Simulation summary

hybrid DFT (HSE06) run on W2GeSi3 in P21/m, (100) surface, 9.1 Å film finished: calculated bandgap = 0.00 eV
DFT (LDA) run on AsIn₂Sb (110) surface in No. 122, 11.2 Å thick film finished: electron affinity (EA) = 4.40 eV
hybrid DFT (HSE06) run on Mn2AgAl3 in P4/mmm, neutral Al vacancy (next to 4 Al and 8 Mn), 24-atom cell, from the pure elements (remark: doubtful: it includes the strain energy of another functional's geometry) finished: formation enthalpy = 1.97 eV
HSE12s run on AlBa₈Ga₃Ir₄ in No. 160 finished: calculated bandgap = 0.00 eV